DFT results

| formula | space group | method | mean atomic volume [Å³/atom] |
|---|---|---|---|
| Cs2MnF4 | I4/mmm | SevenNet-l3i5 (machine-learned potential) | 20.7 |